HSE06 run on Hf6PdGa2 in P-62m (remark: doubtful: it includes the strain energy of another functional's geometry) finished: E_form = -0.5 eV per atom
TM run on Ir8Al in I4/mmm (remark: doubtful: it includes the strain energy of another functional's geometry) finished: E_form = -0.1 eV per atom
MS1 run on SrAu2Sn2 in P21/m (remark: doubtful: it includes the strain energy of another functional's geometry) finished: E_form = -0.7 eV per atom
r2SCAN run on NbW4S10 in Cm (remark: doubtful: it includes the strain energy of another functional's geometry) finished: E_form = -1.0 eV per atom